ordered In2.5Ga0.5AlNP3 (Cm, no. 8) (+2% uniaxial strain along [001], other dimensions held) was studied in r²SCAN, where its energy difference ΔE with respect to the unstrained lattice equals 3.683 meV atom⁻¹ and its axial stress under uniaxial loading (tensile positive) equals 2.882 GPa.